Task: estimate the r²SCAN shifted to the HSE06 gap+SOC result for Tl2SrMgCl6 (R-3).
Answer: RI at 589 nm (polarization ⊥ c) 1.90 and refractive index along the c axis at 589 nm 1.88

Q: What does r²SCAN+rVV10 give for cubic cesium silver bismuth iodide?
A: The energy separation between the two highest valence bands is 0.38 eV.